r2SCAN gives the (11-20) Sr2IrZn surface [R3m, No. 160] (6.5 Å film) a mean nearest-neighbor separation of 2.747 Å, a slab thickness between the outermost nuclei of 4.292 Å and a smallest interatomic separation of 2.395 Å.
HSE06 predicts that the (100) surface of Al5AsSb4 [Imm2] (6.4 Å film) has a mean nearest-neighbor separation of 2.576 Å, a slab thickness between the outermost nuclei of 4.899 Å and a smallest interatomic separation of 2.429 Å.
r2SCAN+D3(BJ) predicts that a nanosheet of ZrV2Te6 [C2/m, No. 12] (1 layer) has a mean nearest-neighbor separation of 2.734 Å, an out-of-plane distance between the outermost atoms of 3.602 Å, a length of lattice vector a of 3.838 Å and a b-axis lattice constant of 19.09 Å.
r2SCAN+D3(BJ) gives a sheet of Hf3S2SeTe3 [Cm] (1 layer) a mean nearest-neighbor separation of 2.660 Å, an out-of-plane distance between the outermost atoms of 3.634 Å, a length of lattice vector a of 3.828 Å and a b-axis lattice constant of 19.88 Å.
PBEsol gives the (001) Hf2CoN2 surface [I4/mmm, No. 139] (5.8 Å film) a mean nearest-neighbor separation of 2.076 Å, a slab thickness between the outermost nuclei of 3.935 Å and a smallest interatomic separation of 1.968 Å.
r2SCAN gives the (001) Pt8PdCu2 surface [C2/m, No. 12] (11.8 Å film) a mean nearest-neighbor separation of 2.653 Å, a slab thickness between the outermost nuclei of 11.08 Å and a smallest interatomic separation of 2.620 Å.
PBEsol gives the (110) TiMn2Sb surface [Fm-3m, No. 225] (6.4 Å film) (remark: doubtful) a mean nearest-neighbor separation of 2.565 Å, a slab thickness between the outermost nuclei of 4.626 Å and a smallest interatomic separation of 2.554 Å.
r2SCAN gives the (10-10) surface of D019 Ti3In [P63/mmc] (10.1 Å film) a mean nearest-neighbor separation of 2.892 Å, a slab thickness between the outermost nuclei of 8.631 Å and a smallest interatomic separation of 2.852 Å.